Calculated properties

Ta5Cr3 [P4/mmm] by OFR2 -> DOS within ~0.2 eV of E_F 1.190 states/eV per atom
SrPd₃Au₂ [P6/mmm, hexagonal] by LDA+SOC -> DOS within ~0.2 eV of E_F 0.627 states/eV per atom
Pt₇Si [Fm-3m, cubic] by DFT-r2SCAN -> DOS within ~0.2 eV of E_F 1.029 states/eV per atom
SrO4 [P2/m], on the lattice of CaO4 by rev-vdW-DF2 -> DOS within ~0.2 eV of E_F 0.962 states/eV per atom
Fe₆IrSi [R-3m, rhombohedral] by WC -> DOS within ~0.2 eV of E_F 0.808 states/eV per atom, DOS spin polarization near E_F -26.34 %, largest local spin magnetic moment μ_spin 2.513 μ_B
VMoNi8 [P4/m] by DFT-HSE06 -> DOS within ~0.2 eV of E_F 0.577 states/eV per atom, Hill-averaged shear modulus G_H 88.74 GPa, Young's modulus E in the Hill approximation 236.7 GPa, C11 331.2 GPa, C12 167.2 GPa, C13 207.1 GPa
Fe₂S₂ClI [Pmm2, orthorhombic] by r2SCAN+SOC -> DOS within ~0.2 eV of E_F 0.487 states/eV per atom, largest local spin magnetic moment μ_spin 2.903 μ_B, magnitude of the largest atomic orbital magnetic moment 0.091 μ_B
Ba2P2O5 [P4/mmm], on the lattice of Ba2V2O5 by DFT-r2SCAN -> DOS within ~0.2 eV of E_F 0.093 states/eV per atom
YbScRh2Te2 [P-4m2] by r2SCAN-L -> DOS within ~0.2 eV of E_F 0.573 states/eV per atom
WFe₅ [P-62m, hexagonal] by DFT-PBEsol (remark: doubtful) -> DOS within ~0.2 eV of E_F 1.171 states/eV per atom
Sc₅Pt₄In [P4/mmm, tetragonal] by DFT-HSE06 (remark: doubtful) -> DOS within ~0.2 eV of E_F 0.351 states/eV per atom
AgMnSi [P4/nmm, tetragonal] by MS2 -> DOS within ~0.2 eV of E_F 0.349 states/eV per atom, DOS spin polarization near E_F -44.33 %, largest local spin magnetic moment μ_spin 2.350 μ_B
Co4Ag3Al [Cm], spins ferromagnetic by r2SCAN-L -> DOS within ~0.2 eV of E_F 0.699 states/eV per atom, DOS spin polarization near E_F -53.60 %, largest local spin magnetic moment μ_spin 1.766 μ_B
AgNi₄Sn [F-43m, cubic] by DFT-PBEsol -> DOS within ~0.2 eV of E_F 1.080 states/eV per atom, Hill-averaged shear modulus G_H 44.12 GPa, Young's modulus E in the Hill approximation 121.7 GPa, C11 216.2 GPa, C12 143.1 GPa, C44 50.03 GPa
Ti3Ru2Al [P4/mmm], on the lattice of Ti3Cu2Al by TM -> DOS within ~0.2 eV of E_F 0.836 states/eV per atom
In₃BP₄ [R-3m, rhombohedral], at a pressure of 6 GPa by LDA (VWN) -> DOS within ~0.2 eV of E_F 0.406 states/eV per atom